Calculated properties

Task: estimate the HISS result for the neutral oxygen interstitial in N2Ti4Zn in Cmcm, No. 63 (supercell of 42 atoms).
Answer: density of states within about 0.4 eV of the Fermi energy 0.313 states/eV per atom

Q: What does hybrid DFT (HSE06) give for a neutral missing strontium atom in AgAu4Sn3Sr2 in P-4m2, No. 115 (pure-element reservoirs, 30-atom supercell) (remark: doubtful: it includes the strain energy of another functional's geometry)?
A: The formation energy is 3.35 eV.

Task: estimate the rev-vdW-DF2 result for Ti substituting for Sc (site 2 of 3) in Sc5Ir6Sn in C2/m (1 in 10) (remark: doubtful: it includes the strain energy of another functional's geometry).
Answer: substitutional energy 0.56 eV

Q: What does DFT (r2SCAN) give for a neutral missing oxygen atom (4-fold site) in Ca2IrO4 in Cmmm, No. 65 (supercell of 28 atoms)?
A: The maximum host-atom displacement Δr_max is 0.107 Å.